Calculated properties

r2SCAN+rVV10 gives tetragonal-phase (P4mm) BaTiO₃(001) with SrO-terminated SrRuO₃(001) top and bottom contacts shorted together (17 cation planes thick, ending in TiO2, cubic perovskite SrRuO3 strained to fit the film, abrupt single-domain model, with Al in place of all the outermost cations at its top interface, polarized toward the top interface, reached by spontaneous reversal from the opposite polarity, planes counted from the interface that the polarization points away from) (remark: not checked against measurements) an average Bader charge of the cations in cation plane 13 of 2.29 e, an average Bader charge of the cations in cation plane 14 of 1.56 e, an average Bader charge of the cations in cation plane 15 of 2.29 e, an average Bader charge of the cations in cation plane 16 of 1.55 e and an average Bader charge of the cations in cation plane 17 of 2.52 e.

r2SCAN+rVV10 predicts that a shorted capacitor of tetragonal (P4mm) PbTiO3 (001) between Pt(001) electrodes (16 cation planes thick, ending in TiO2 below and PbO above, fcc Pt strained to fit the film, abrupt single-domain model, polarized away from the top interface, planes counted from the interface that the polarization points away from) (remark: not checked against measurements) has an average Bader charge of the cations in cation plane 13 of 1.43 e, an average Bader charge of the cations in cation plane 14 of 2.30 e, an average Bader charge of the cations in cation plane 15 of 1.44 e and an average Bader charge of the cations in cation plane 16 of 2.12 e.